{"compound": "dissociation of adsorbed MoCl5 into adsorbed MoCl4 and Cl on Cl-precovered Mo(321) (7.2 Cl atoms per nm²)", "system": "slab cell with a surface area of 1.11 nm²", "method": "RPBE//rev-vdW-DF2", "remark": "the layer rearranges into a higher form than its reference, and a lower one may exist; the barrier may be too high, as the path starts above the reactants' lowest state; no saddle was found on the path; the reactant is unbound in this method, so this means little", "energy of the proposed path's top above the adsorbed reactant [eV]": 0.38}
{"compound": "I-covered Si(111) at 1.3 I atoms/nm², starting from the clean (2×2) reconstruction with adatoms and rest atoms", "system": "reaction HI(g) → I(surface) + 1/2 H2(g), 1.53 nm² slab cell", "method": "HSE06//r²SCAN+rVV10", "remark": "r2SCAN+rVV10 missed its lab check on metals; a rebuilt layer, which a real surface needn't reach", "mean reaction energy (from zero up to this coverage) [eV]": -1.88}
{"compound": "near-interfacial V_Ge center in a GeO2-on-Ge(001) stack", "system": "site coordinated to 4 Ge in the Ge layer, 3.5 Å from interface 1, Fermi level at the top of the Ge valence band, with respect to elemental Ge", "method": "HISS", "remark": "one site in one model; not converged with the cell's size; not checked against measurements", "formation energy (charge +1) [eV]": 4.05, "formation energy (charge -2) [eV]": 4.49}
{"compound": "alpha-quartz GeO2", "space_group": "P3_121, #152", "system": "interstitial Mo (Mo_i) diffusion, path: the lowest for long-range travel along one line, charge +2", "method": "PBEsol", "remark": "a rival form or path lies close; not checked against measurements", "migration volume (positive if pressure raises the barrier) [Å³]": -5.8}
{"compound": "Pd2Al3", "space_group": "P-3m1, #164", "method": "PBEsol on rescaled r²SCAN geometries", "remark": "not checked against measurements", "bulk ballistic conductance per area at 300 K (along [10-10]) [×10¹⁵ S/m²]": 0.570}
{"compound": "reaction Ni(dmap)2* → Ni(dmap)* + dmap* on Al/Ni-terminated NiAl(110) precovered with 11.0 H per nm²", "system": "1.64 nm² cell, dmap: 1-dimethylamino-2-propoxide", "method": "optB88-vdW//rev-vdW-DF2", "remark": "the same calculation in rev-vdW-DF2 missed its lab check on clean surfaces' barriers; the barrier may be far too high, as the path may not begin at the reactant's lowest pose; the saddle has no imaginary mode on a rigid slab; the surface itself rearranges; a lower path may have been missed; DFT didn't follow the whole path", "activation barrier from the adsorbed reactant [eV]": 0.68}
{"compound": "α-cristobalite SiO2(101) with 4.9 NH2 per nm²", "system": "etch step (*O)3SiF + HF(g) → (*O)2SiF2 + *OH (HF breaking the Si-O back bond, with a neighbouring group of the surface as the proton's relay), 1.63 nm² cell", "method": "HSE06-D3(BJ)//r²SCAN+rVV10 with a ωB97M-V cluster correction", "remark": "r2SCAN+rVV10 missed its lab check on barriers; the surface is metastable, as it has a lower form", "activation barrier (from the adsorbed state) [eV]": 1.26, "transition-state energy (relative to the separated reactants) [eV]": 0.63, "reverse barrier [eV]": 0.93}
{"compound": "indium zinc oxide (amorphous, 1 In per 1 Zn)", "system": "O atom (bonded to 3 In and 1 Zn at 1.95 to 2.32 Å), quenched structure 5, no defects", "method": "HSE06 on r²SCAN geometries", "remark": "such values missed their lab check; a learned potential made the glass", "quadrupole coupling C_Q of ¹⁷O [MHz]": 3.16}
{"compound": "hexagonal La2O3", "system": "(O_i–Ge_La) defect complex, lowest-energy configuration for each charge state", "method": "HSE06", "remark": "not checked against measurements", "lowest principal value of the elastic dipole (positive if it expands the crystal) (charge -1, Fermi level at the valence band top) [eV]": 1.4, "middle principal value of the elastic dipole (positive if it expands the crystal) (charge -1, Fermi level at the valence band top) [eV]": 2.0, "highest principal value of the elastic dipole (positive if it expands the crystal) (charge -1, Fermi level at the valence band top) [eV]": 9.3}
{"compound": "CoTi", "space_group": "Pm-3m, #221", "method": "r²SCAN", "remark": "run without spin, though r2SCAN and PBEsol would make the crystal ferromagnetic", "bulk modulus (uniform strain with no internal relaxation) [GPa]": 197}
{"compound": "hydroxylated monoclinic HfO2(-111), with 2.3 terminal OH and 2.3 bridging OH per nm²", "system": "surface Hf atom (bonded to 6 O, and to O of the adsorbate; 1.6 Å below the adsorbate-free surface's top heavy atom) beside the adsorbed product of the step Ru(dmbd)(CO)3 → Ru(dmbd)(CO)2* + CO (dmbd = 2,3-dimethylbutadiene), coverage 0.76 per nm²", "method": "HSE06 ΔSCF on r²SCAN+rVV10 geometries", "remark": "its lab check passed, but had no case like this; the product may have lower forms; less sure for a transition metal in a compound", "core-level Hf 4f7/2 binding-energy shift (relative to the substrate's own line) [eV]": 0.35}
{"compound": "β-phase Si3N4(0001) at coverages of 6.0 NH2 nm⁻² and 6.0 NH nm⁻²", "system": "reaction N-Ta(NH2)2(NMe2)2* + NH3 → N-Ta(NH2)3(NMe2)* + HNMe2 (co-reactant's ligand exchange; following N-H* + Ta(NMe2)5 → N-Ta(NMe2)4* + HNMe2 and then N-Ta(NMe2)4* + NH3 → N-Ta(NH2)(NMe2)3* + HNMe2 and then N-Ta(NH2)(NMe2)3* + NH3 → N-Ta(NH2)2(NMe2)2* + HNMe2; the grafted Ta is bonded to one NH of the surface), A_cell = 1.50 nm²", "method": "transition-state theory on HSE06-D3(BJ)//r²SCAN+rVV10 with a ωB97M-V cluster correction", "remark": "r2SCAN+rVV10 missed its lab check on barriers", "log10 of the rate constant of crossing the barrier in s⁻¹ (from the adsorbed state, 300 °C)": 4.4, "log10 of the rate constant of crossing the barrier in s⁻¹ (from the adsorbed state, 400 °C)": 5.4}
{"compound": "interstitial H near the SiO2/GaN(1-100) interface", "system": "1.3 Å deep on the GaN side of interface 2, q = +1 bonds to 1 N, q = -1 bonds to 3 Ga", "method": "HSE06", "remark": "one site in one model; its depth differs with its charge; this method missed its lab check; includes rebonding", "mass-weighted displacement ΔQ between the charge states (+1/-1) [amu^½ Å]": 10.2}
{"compound": "wurtzite BeO", "space_group": "P6_3mc, #186", "system": "Vac_Be, net magnetization 2 μB (q = 0), 1 μB (q = -1)", "method": "HISS", "remark": "such values missed their lab check", "relaxation energy (charge 0, from the geometry of charge -1) [eV]": 1.33, "Huang Rhys factor (charge 0, from the geometry of charge -1)": 13, "effective phonon energy (charge 0, along the 0/-1 configuration coordinate) [meV]": 91, "relaxation energy (charge -1, from the geometry of charge 0) [eV]": 1.44, "Huang Rhys factor (charge -1, from the geometry of charge 0)": 13, "effective phonon energy (charge -1, along the 0/-1 configuration coordinate) [meV]": 103}
{"compound": "polar orthorhombic (Pca21) Hf0.25Zr0.75O2 with Gd on 6.25% of the cation sites and compensating vacancies on 1.56% of the O sites", "system": "stress-free, one quasi-random Zr23Hf7Gd2O63 cell", "method": "r²SCAN", "mean static permittivity (at fixed strain)": 25.1, "static permittivity along the long axis a (at fixed strain)": 21.4, "static permittivity along b (at fixed strain)": 26.4, "static permittivity along the polar axis c (at fixed strain)": 27.4}
{"compound": "Li on Ru's site in amorphous Ru46W28N26", "system": "mean over sites", "method": "r²SCAN", "remark": "a learned potential made the glass", "Bader charge of Li [e]": 0.84, "Bader volume of Li [Å³]": 2.8, "magnetic moment of Li [μB]": 0, "distance from Li to its nearest atom [Å]": 1.94}
{"compound": "adsorbate-free Al(111)", "system": "C atom (in C5H5; bonded to H and 2 C; one of 4 alike) of the adsorbed product of the step CoCp2 → Co(C5H5)* + C5H5*, coverage 0.91 × 10¹⁴ cm⁻²", "method": "PBEsol ΔSCF on r²SCAN+rVV10 geometries", "remark": "its lab check passed, but had no case like this; the product may have lower forms", "core-level C 1s binding energy (from the Fermi level, calibrated to one measured line) [eV]": 284.22}
{"compound": "CH3NC(CH3)N–NiSi(010) adsorption system (nickel/silicon surface termination, Miller indices in the b < a < c setting)", "method": "optB88-vdW//rev-vdW-DF2", "remark": "the same calculation in rev-vdW-DF2 missed its lab check", "formation energy (against CH4(g), NH3(g) and H2(g)) [eV]": 1.80}
{"compound": "GaN(10-10) surface with every topmost Ga capped by one NH2 and every topmost N by one H", "system": "N atom (in C6H18HfN3; bonded to 2 C and Hf; one of 3 alike) of the adsorbed product of the step N-H* + Hf(NMe2)4 → N-Hf(NMe2)3* + HNMe2, coverage 1.01 × 10¹⁴ cm⁻²", "method": "PBEsol ΔSCF on r²SCAN+rVV10 geometries", "remark": "not checked against measurements; the product may have lower forms", "core-level N 1s binding-energy shift (relative to N bonded to 2 C and Hf in gaseous Hf(NMe2)4) [eV]": -1.57}
{"compound": "SiH3Cl adsorbed on Si-terminated NiSi2(111) precovered with 15.6 Ni per nm²", "system": "1.15 nm² cell", "method": "optB88-vdW//rev-vdW-DF2", "remark": "the same calculation in rev-vdW-DF2 missed its lab check on clean surfaces", "adsorption energy (negative if bound) [eV]": -1.60}
{"compound": "conversion of surface-bound N2O to surface-bound N2 and one O adatom on Rh(111) with acac preadsorbed at an areal density of 1.9 nm⁻²", "system": "1.57 nm² cell, acac: acetylacetonate", "method": "optB88-vdW//rev-vdW-DF2", "remark": "the same calculation in rev-vdW-DF2 missed its lab check on clean surfaces' barriers; the clean surface's cell may differ in width", "energy of the transition state less that on the clean surface, both relative to the gas [eV]": -0.18}
{"compound": "Ti-O bond breaking by F⁻(aq) in TiO2 modeled as a Ti(OH)3-OTi(OH)3 cluster", "system": "6 additional explicit waters, etchant concentration 1 mol/L, via initial coordination of the entering group to the metal", "method": "r²SCAN-D4/SMD//B3LYP-D4", "remark": "this method missed its lab check; the change with temperature is unreliable; the metal has fewer neighbors than in many solids, so may react far more easily than its film; the metal may hold too few waters; ωB97M-V's barriers on metals are below measured ones; forms with a further bridge, which can be much lower, were left out", "log10 of the Eyring rate per bond in s⁻¹ (80 °C, 1 mol/L of etchant)": 6.4}
{"compound": "AlN(0001), with NH2 on three in four of the top Al atoms and NH3 on the rest, then modified (NH2 replaced by Cl: 1.0 per nm²)", "system": "recoil ejection of Cl from the surface, T = 0 K, cell area A = 1.00 nm², outward recoil ⊥ surface, Cl bound to 1 surface Al, height −0.22 Å relative to the topmost atom", "method": "HSE06 on r²SCAN geometries", "remark": "not checked against measurements", "frozen-atom removal energy (to take neutral Cl far away with every atom frozen) [eV]": 5.21}
{"compound": "SiBCN glass (H atomic fraction 8%, model stoichiometry Si28B24N54C8H10)", "system": "reaction Si-C + CH3OH → Si-OCH3 + H-C of one molecule with one Si-C bond, one site picked for a low-lying TS, d(Si–C) = 1.93 Å, attacked Si bound to 3 N + 1 C, leaving C to 2 B + 2 Si, ∠Si–C–X = 95°, 112°, 129°", "method": "r²SCAN+rVV10", "remark": "this method missed its lab check on reaction energies; the glass is a bond-switching model; other bonds change too; this glass's gap and easiest reactions may be those of defects", "free energy of reaction (each gas at 1 bar, 25 °C) [eV]": 0.26, "free energy of reaction (each gas at 1 bar, 400 °C) [eV]": 1.01, "free energy of reaction (each gas at 1 bar, 900 °C) [eV]": 1.98}
{"compound": "4H-SiC", "space_group": "P6_3mc, #186", "system": "(F_i–F_C) defect complex, at the k site of C, total magnetic moment 0 μ_B for q = +2 and 1 μ_B for q = +1", "method": "HSE06", "mass-weighted displacement ΔQ between the charge states (+2/+1) [amu^½ Å]": 0.50, "largest displacement of an atom between the charge states (+2/+1) [Å]": 0.03}
{"compound": "Hf at the coincidence interface of Cu(111) with Si-terminated 3C-SiC(111)", "system": "one solute atom per 0.72 nm², matched at 13:9 surface cells, rotated by 13.9°, SiC strained by -1.4% and -1.4%", "method": "RPBE", "remark": "the same calculation in r2SCAN missed its lab check; an idealized interface, with no sites tried inside the SiC; the conductor would break within itself first", "Rice-Wang change in the work of separation per solute atom (negative if embrittling) (solute on the Cu fracture surface) [eV]": 0.68}
{"compound": "gallium zinc oxide (amorphous, 1 Ga per 1 Zn)", "system": "Zn atom (bonded to 3 O and 1 H; to 4 O without the defect; 1.82 Å from the defect) at an O vacancy holding two H (charge 0; as two H on metals; the missing O was bonded to 1 Ga and 2 Zn; nearest metals Ga at 1.8 Å, Zn at 2.0 Å, Zn at 2.1 Å, Zn at 2.8 Å and Zn at 3.7 Å)", "method": "HSE06 on r²SCAN geometries", "remark": "such values missed their lab check; a learned potential made the glass", "quadrupole coupling C_Q of ⁶⁷Zn [MHz]": -24.0}
{"compound": "the reaction SiH3CH3* → SiH2CH3* + H* on Si-terminated tetragonal WSi2(112) precovered with 14.5 Si per nm²", "system": "1.24 nm² cell", "method": "rev-vdW-DF2", "remark": "this method missed its lab check on clean surfaces' barriers; the surface itself rearranges; the layer rearranges into a lower form than its reference; an adsorbed state may be short-lived; the search may have missed a lower arrangement of the layer", "activation barrier from the adsorbed reactant [eV]": 0.40}
{"compound": "Co", "space_group": "P6_3/mmc, #194", "system": "uniaxial strain εzz, z ⊥ (10-10), εxx = εyy = εxy = 0", "method": "PBEsol", "remark": "past the first instability in PBEsol", "distance between the Co-Co neighbours that the load stretches most (at 33% tensile strain) [Å]": 3.086, "distance between the Co-Co neighbours that the load stretches most (at 36% tensile strain) [Å]": 3.144}
{"compound": "the reaction CCH2CHCC* → CCHCHCC* + H* on Ir(100)", "method": "r²SCAN+rVV10//rev-vdW-DF2", "remark": "not checked against measurements", "reaction energy (each species adsorbed separately) [eV]": -0.26}
{"compound": "polar o-phase (Pca21) Hf0.5Zr0.5O2 (100) film with 6 layers of metal ions and vacuum on both sides", "system": "polar along c, Hf and Zr alternating plane by plane, 1×2 supercell, clean, 1 Ba replacing Hf and 1 missing O per 51 Å² cell, dopants placed in the subsurface cation layer of the face that had the lower vacuum level prior to doping", "method": "r²SCAN on r²SCAN+rVV10 geometries", "remark": "not checked against measurements; includes a lasting rearrangement of the host", "solution energy (taking up rock-salt BaO and giving off monoclinic HfO2) [eV per Ba]": 0.871, "change on doping in the vacuum-level step (face with the higher vacuum level before doping minus face with the lower vacuum level before doping) [eV]": 0.32}
{"compound": "ZrB2", "space_group": "P6/mmm, #191", "system": "O_i, p(H2O) = p(H2) = 1 bar, assuming no compound formation", "method": "RPBE on rescaled r²SCAN geometries", "remark": "not checked against measurements", "log10 of the solubility in O atoms per host atom (100 °C)": -56.3, "log10 of the solubility in O atoms per host atom (400 °C)": -32.1, "log10 of the solubility in O atoms per host atom (800 °C)": -20.8}